Computed values

NiLi2Ge [F-43m], element: Li
functional: DFT (r2SCAN)
binding energy E_b of the least strongly bound lithium atom: 0.97 eV
voltage to remove the most loosely bound lithium atom: 0.97 V
effective volume of the most weakly bound Li atom: 5.1 Å³
ΔM_tot of the cell on removal of one Li atom: 0.00 μB